Calculated properties

Calculations on CaSc₂Pt₃ [P4/mmm, no. 123] with SOGGA yield a lowest optical-branch frequency at the BZ center (negative for an imaginary mode) of 57.89 cm⁻¹.